compound & space group & system & functional & result & expt. \\
\hline
LiRhIn2 & Fm-3m & - & PET-OMat-S (machine-learned potential) & ΔHf -0.42 eV per atom & - \\
CSi7 & #215 & - & GFN1-xTB (tight binding) & Poisson's ratio (Voigt–Reuss–Hill average) 0.290; calculated Vickers hardness (empirical relation) 7.818 GPa; longitudinal acoustic velocity (polycrystalline average) 8.735 km/s; S-wave velocity of the polycrystalline material 4.753 km/s; Debye temperature derived from elastic moduli 592.7 K & - \\
TaZrNbO6 & #156 & - & LDA & density of electronic states g(E) within roughly 0.2 eV on either side of the Fermi level 0.756 states/eV per atom & - \\
Ga2In4P3As3 & #8 & - & PBEsol & volume per atom 24.9 Å^3/atom & - \\
ordered SiS0.25Se1.75 & #5 & - & PBE & volume per atom 27.0 Å^3/atom & - \\
NbW2TiSi4 & #25 & - & PBEsol & ΔHf -0.30 eV per atom & - \\
Zr2HfN3 & #139 & - & PET-OMat-S (machine-learned potential) & isotropic shear modulus μ (Hill approximation) 130.3 GPa; VRH Young's modulus 331.1 GPa; C11 413.9 GPa; C12 202.0 GPa; C13 117.5 GPa; C33 461.2 GPa & - \\
Fe3C & Pnma & +0.75% biaxial strain in the (100) plane & PBEsol & magnetic moment 1.31 μB per atom & unstrained Fe3C (cementite, Pnma): saturation moment per atom = 1.2 μB (291 K, average per Fe atom at 18 C) \\
ordered W0.5Mo0.5S2 & - & 2D sheet, at the lattice parameters of WMoSe4 & MACE-MPA-0 (machine-learned potential) & min. optical phonon freq. at Γ (imag. as negative) 123.0 1/cm & - \\
AgSbSeTe & #156 & - & SevenNet-l3i5 (machine-learned potential) & min. optical phonon freq. at Γ (imag. as negative) 38.62 1/cm & - \\
Al5AuW2 & #123 & +0.5% isotropic strain within the (001) plane & PET-MAD-S 1.6 (machine-learned potential) & volume per atom 15.4 Å^3/atom & - \\
AlIrRuTi & #99 & +2.4% isotropic strain within the (110) plane & PBE & volume per atom 14.7 Å^3/atom & - \\